Simulation summary

With GGA-PBEsol, we obtain for the (111) facet of Mo (molybdenum) (space group #229) (4.5 Å thick film) an E$_{surf}$ of 3.33 J m-2. Experiment gives Mo (bcc, Im-3m) a mean surface energy of 2.2 J/m². Calculations on the (100) facet of NbTiO$_4$ (space group #119) (5.9 Å thick film) with r2SCAN meta-GGA yield an E$_{surf}$ of 0.86 J m-2. With GGA-PBEsol, we obtain for the (110) facet of Cu$_3$Co (space group #123) (7.0 Å thick film) an E$_{surf}$ of 2.01 J m-2. With GGA-PBE, we obtain for the (11-20) surface of RhCo (space group R-3m) (9.1 Å film) (remark: doubtful: it includes the strain energy of another functional's geometry) an E$_{surf}$ of 2.20 J m-2. With r2SCAN+D3(BJ)-ATM, we obtain for the (11$\bar{2}$0) facet of ordered Ga$_{0.125}$Al$_{0.875}$ (space group #166) (5.5 Å thick film) (remark: doubtful: it includes the strain energy of another functional's geometry) an E$_{surf}$ of 1.12 J m-2. Calculations on the (010) surface of CoPd2Ni3 (space group Amm2) (3.7 Å film) with MACE-MPA-0 (machine-learned potential) yield an E$_{surf}$ of 1.76 J m-2. With SevenNet-0 (machine-learned potential), we obtain for the (010) surface of Zr2SiGe (space group Pmn21) (7.0 Å film) an E$_{surf}$ of 1.91 J m-2. With PET-MAD-S 1.6+D3(BJ) (machine-learned potential), we obtain for the (11$\bar{2}$0) facet of ordered AlAs$_{0.75}$Sb$_{0.25}$ (space group #160) (10.4 Å thick film) an E$_{surf}$ of 0.87 J m-2. With r2SCAN meta-GGA, we obtain for the (100) facet of PtBaSi$_3$ (space group #107) (4.4 Å thick film) an E$_{surf}$ of 0.84 J m-2. With r2SCAN meta-GGA, we obtain for the (100) facet of Ni$_2$CaP$_2$ (space group #139) (5.8 Å thick film) (remark: doubtful: it includes the strain energy of another functional's geometry) an E$_{surf}$ of 1.30 J m-2. Calculations on the (110) facet of SnTiTe$_4$ (space group #74) (5.7 Å thick film) with PET-OMAD-S (machine-learned potential) yield an E$_{surf}$ of 0.26 J m-2. Calculations on the (010) facet of orthorhombic iron disulfide (13.5 Å thick film) with GGA-PBEsol (remark: doubtful: it includes the strain energy of another functional's geometry) yield an E$_{surf}$ of 1.50 J m-2.